Within r2SCAN, amorphous aluminum hafnium zirconium strontium oxide (Hf/(Al+Hf+Zr+Sr) = 0.2, Zr/(Al+Hf+Zr+Sr) = 0.1, Sr/(Al+Hf+Zr+Sr) = 0.09) (remark: a learned potential made the glass) is found to have an ε_s of 12.289.
amorphous titanium aluminum oxide (Al/(Ti+Al) = 0.27) was studied in r2SCAN (remark: a learned potential made the glass), where its ε_s equals 26.034.
Within r2SCAN, amorphous silicon strontium aluminum oxide (Sr/(Si+Sr+Al) = 0.2, Al/(Si+Sr+Al) = 0.13) (remark: a learned potential made the glass) is found to have an ε_s of 6.360.
Within r2SCAN, amorphous tin aluminum zinc oxide (Al/(Sn+Al+Zn) = 0.24, Zn/(Sn+Al+Zn) = 0.22) (remark: a learned potential made the glass) is found to have an ε_s of 14.357.
Within r2SCAN, amorphous Si61Y39 oxide (remark: a learned potential made the glass) is found to have an ε_s of 8.800.
Within r2SCAN, a-SiBON (23.2 at.% Si, 13.6 at.% B, 55.6 at.% O and 7.6 at.% N) (remark: a learned potential made the glass) is found to have an ε_s of 4.134.
Within r2SCAN, amorphous silicon aluminum boron oxide (Al/(Si+Al+B) = 0.36, B/(Si+Al+B) = 0.25) (remark: a learned potential made the glass) is found to have an ε_s of 4.866.
Within r2SCAN, amorphous Al39Zn35In26 oxide (remark: a learned potential made the glass) is found to have an ε_s of 12.105.
a-Ge–As–Te–S (28 at.% Ge, 27 at.% As, 26 at.% Te and 19 at.% S) was studied in r2SCAN (remark: a learned potential made the glass), where its ε_s equals 15.583.
a-Sn–Ge–Se (5 at.% Sn, 26 at.% Ge and 69 at.% Se) was studied in r2SCAN (remark: a learned potential made the glass), where its ε_s equals 9.485.
Within r2SCAN, amorphous hafnium niobium yttrium oxide (Nb/(Hf+Nb+Y) = 0.31, Y/(Hf+Nb+Y) = 0.18) (remark: a learned potential made the glass) is found to have an ε_s of 19.711.
amorphous titanium niobium tantalum oxide (Nb/(Ti+Nb+Ta) = 0.28, Ta/(Ti+Nb+Ta) = 0.18) was studied in r2SCAN (remark: a learned potential made the glass), where its ε_s equals 28.177.
a-Ga–Ge–Se (5 at.% Ga, 16 at.% Ge and 79 at.% Se) was studied in r2SCAN (remark: a learned potential made the glass), where its ε_s equals 10.048.
amorphous B69Ca17Al14 oxide was studied in r2SCAN (remark: a learned potential made the glass), where its ε_s equals 5.957.
Within r2SCAN, amorphous Si67P28K5 oxide (remark: a learned potential made the glass) is found to have an ε_s of 4.362.
Within r2SCAN, amorphous Si71H19O10 at 2.207 g/cm³ (remark: a learned potential made the glass) is found to have an ε_s of 12.045.
Within r2SCAN, amorphous tin magnesium zirconium zinc oxide (Mg/(Sn+Mg+Zr+Zn) = 0.3, Zr/(Sn+Mg+Zr+Zn) = 0.2, Zn/(Sn+Mg+Zr+Zn) = 0.08) (remark: a learned potential made the glass) is found to have an ε_s of 14.492.
a-Ge–As–Se (11 at.% Ge, 19 at.% As and 70 at.% Se) was studied in r2SCAN (remark: a learned potential made the glass), where its ε_s equals 9.434.
Within r2SCAN, amorphous aluminum boron oxide (Al₀.₅₃B₀.₄₇O₁.₅) (remark: a learned potential made the glass) is found to have an ε_s of 6.076.
Within r2SCAN, amorphous aluminum titanium silicon oxide (Ti/(Al+Ti+Si) = 0.22, Si/(Al+Ti+Si) = 0.1) (remark: a learned potential made the glass) is found to have an ε_s of 11.928.
Within r2SCAN, a-Ge–Sb–Te (21 at.% Ge, 12 at.% Sb and 67 at.% Te) (remark: a learned potential made the glass) is found to have an ε_s of 34.716.
Within r2SCAN, amorphous boron lanthanum silicon oxide (La/(B+La+Si) = 0.26, Si/(B+La+Si) = 0.18) (remark: a learned potential made the glass) is found to have an ε_s of 9.089.
Within r2SCAN, amorphous silicon sodium oxide (Na/(Si+Na) = 0.08) (remark: a learned potential made the glass) is found to have an ε_s of 4.302.
amorphous boron yttrium magnesium oxide (Y/(B+Y+Mg) = 0.28, Mg/(B+Y+Mg) = 0.22) was studied in r2SCAN (remark: a learned potential made the glass), where its ε_s equals 10.505.
Within r2SCAN, amorphous As38Ge32Se30 (remark: a learned potential made the glass) is found to have an ε_s of 15.746.
Within r2SCAN, amorphous indium zinc tin hafnium oxide (Zn/(In+Zn+Sn+Hf) = 0.3, Sn/(In+Zn+Sn+Hf) = 0.23, Hf/(In+Zn+Sn+Hf) = 0.09) (remark: a learned potential made the glass) is found to have an ε_s of 16.496.
amorphous silicon magnesium aluminum oxide (Mg/(Si+Mg+Al) = 0.36, Al/(Si+Mg+Al) = 0.05) was studied in r2SCAN (remark: a learned potential made the glass), where its ε_s equals 6.195.
Within r2SCAN, a-Ge–Sb–Te–Se (44 at.% Ge, 5 at.% Sb, 28 at.% Te and 23 at.% Se) (remark: a learned potential made the glass) is found to have an ε_s of 29.218.
Within r2SCAN, a-Si₀.₈₅₆N₀.₁₄₄:H (10 at.% H, 2.228 g/cc) (remark: a learned potential made the glass) is found to have an ε_s of 12.105.
Within r2SCAN, a-In-Zn-O (cation ratio In:Zn = 71:29) (remark: a learned potential made the glass) is found to have an ε_s of 15.562.
amorphous Si72Y28 oxide was studied in r2SCAN (remark: a learned potential made the glass), where its ε_s equals 7.260.
Within r2SCAN, a-SiC (atomic ratio Si:C = 55:45, 2.476 g/cc) (remark: a learned potential made the glass) is found to have an ε_s of 12.825.